Calculated properties

Compound & Symmetry & System & Theory & Result \\
\hline
CsRbPdCl$_6$ & #216 & neutral Cl vacancy, supercell of 36 atoms & r²SCAN & mean outward shift of the defect site's first shell of neighbours 0.039 Å; largest shift of a host atom 0.172 Å \\
BeCdSn$_2$P$_4$ & #82 & - & r2SCAN+D3(BJ) & bulk modulus 74 GPa \\